When VNbN2 in P-6m2 is calculated with GGA-PBEsol, the volume is 10 Å³/atom.